DFT results

At the RPBE//r²SCAN+rVV10 level, the reaction GeCl2(g) → GeCl2* (addition to dangling bonds; the Ge atom bridges the two sites) at the two atoms of one dimer (bare Ge and bare Ge) on clean Si(001)-2×1 (2.36 nm² cell) (remark: not checked against measurements) shows an E(product) − E(separated reactants) of -0.37 eV. According to RPBE//rev-vdW-DF2, the reaction cyclo[CCCHCHCH]* → CCHCHCHC* on Ru/Si-terminated CsCl-type RuSi(110) (remark: not checked against measurements) has a reaction energy at infinite separation of the adsorbed species of 0.28 eV. At the r²SCAN+rVV10//rev-vdW-DF2 level, the dissociation of SiClN(C(CH<sub>3</sub>)(NCH(CH<sub>3</sub>)<sub>2</sub>))(CH(CH<sub>3</sub>)<sub>2</sub>)* into SiN(C(CH<sub>3</sub>)(NCH(CH<sub>3</sub>)<sub>2</sub>))(CH(CH<sub>3</sub>)<sub>2</sub>)* and Cl* on Ni/Si-terminated NiSi(111) (remark: not checked against measurements; the surface itself rearranges) shows a reaction energy at infinite separation of the adsorbed species of -1.03 eV. At the r²SCAN+rVV10//rev-vdW-DF2 level, the elementary step CCNC* → C2* + CN* on CoAl(110) with mixed Al/Co termination (remark: not checked against measurements; the program warned about an electronic state; the slab's lower magnetic state isn't used) shows a reaction energy at infinite separation of the adsorbed species of -0.61 eV. At the RPBE//rev-vdW-DF2 level, the surface reaction BCl<sub>2</sub>_ads → BCl_ads + Cl_ads on Mo(110) with 23.2 × 10¹⁴ cm⁻² of preadsorbed B (lateral cell area: 1.12 nm²) (remark: not checked against measurements) shows a reaction energy at infinite separation of the adsorbed species of -0.85 eV. According to r²SCAN+rVV10//rev-vdW-DF2, the reaction SiHCl3* → SiHCl2* + Cl* on Ir(111) (remark: not checked against measurements) has a reaction energy at infinite separation of the adsorbed species of -1.64 eV. At the r²SCAN+rVV10//rev-vdW-DF2 level, the reaction H2* → 2 H* on Rh(111) precovered with 4.0 Cl per nm² (1.01 nm² cell) (remark: not checked against measurements; the slab's lower magnetic state isn't used) shows a reaction energy at infinite separation of the adsorbed species of -0.36 eV. At the rev-vdW-DF2 level, the reaction Ru(tmm)(CO)3* + O* → Ru(tmm)(CO)2* + CO2* on Ru(10-11) (tmm: trimethylenemethane) (remark: this method puts whole depositions too far uphill) shows a reaction energy at infinite separation of the adsorbed species of 0.42 eV. At the r²SCAN+rVV10 level, the reaction MoO2Cl2 → MoO2Cl2* (between the inhibitors) at a full inhibitor layer of pyridine (bound by pyridine → C5H4N* + H*; 3.8 per nm²) on bare (001) face of TiSi<sub>2</sub> in the C54 structure (Strukturbericht notation) (slab cell with a surface area of 1.57 nm²) (remark: not checked against measurements; the slab has a lower form) shows a reaction energy from the separated reactants to the adsorbed products of -2.23 eV. According to RPBE//rev-vdW-DF2, W(CH<sub>3</sub>)<sub>2</sub>(a) → W(CH<sub>3</sub>)(a) + CH<sub>3</sub>(a) on the tungsten (110) surface (remark: this method puts whole depositions too far uphill) has a reaction energy at infinite separation of the adsorbed species of 0.13 eV. According to optB88-vdW//rev-vdW-DF2, cyclo[C(CH<sub>3</sub>)(SiH<sub>2</sub>)CHCHCHCH]* decomposition to adsorbed methylcyclopentadienyl and SiH<sub>2</sub>* over Si-terminated PtSi(011) (indexed with b < a < c) (remark: not checked against measurements) has a reaction energy at infinite separation of the adsorbed species of 0.39 eV. At the rev-vdW-DF2 level, CHCHC(CHC)CHCH(a) → CHCHC(CHC)CHC(a) + H(a) on the Ni(111) facet (remark: not checked against measurements) shows a reaction energy at infinite separation of the adsorbed species of -0.04 eV.